Al5Ga2Sb7 (R3m) | SevenNet-l3i5 (machine-learned potential) | elastic stiffness coefficient c44: 14.90 GPa | ν (Hill average): 0.314 | empirical-model Hv: 2.500 GPa | speed of sound (longitudinal, polycrystalline): 3.712 km/s | polycrystalline shear wave velocity: 1.932 km/s | θD^el: 206.9 K